FeGa in P4/mmm / r2SCAN / shear elastic modulus: 75 GPa / E-modulus: 191 GPa